Simulation summary

r²SCAN predicts that Sc₂Pt₂InGa₃ (Cm) has a 3d-projected local density of states at the Fermi level per eV per scandium atom of 0.66, a 5d-projected local density of states at the Fermi level per eV per platinum atom of 0.16, a 5s-projected local density of states at the Fermi level per eV per indium atom of 0.019, a 5p-projected local density of states at the Fermi level per eV per indium atom of 0.22, a 4s-projected local density of states at the Fermi level per eV per gallium atom of 0.022 and a 4p-projected local density of states at the Fermi level per eV per gallium atom of 0.23.